Simulation summary

a Si vacancy near the interface of SiO2 on Si0.75Ge0.25(001) strained to Si (3.3 Å into the Si0.75Ge0.25 from interface 2, at a site bonded to 1 Ge + 3 Si) was studied in r2SCAN meta-GGA (remark: one site in one model; shallow levels aren't counted; the defect moves or rebonds away from this site), where its stable charge state across the Si$_{0.75}$Ge$_{0.25}$ band gap equals -1 e.